Computed values

At the PBEsol+DMFT level, a Si-on-Ge substitution in tetragonal PtMn2Ge (P4/mmm, tetragonal) (1 out of 8) shows a largest lasting magnetic moment of any d shell in the paramagnetic regime of 3.462 μ_B and a maximum equal-time d-shell moment of 3.638 μ_B.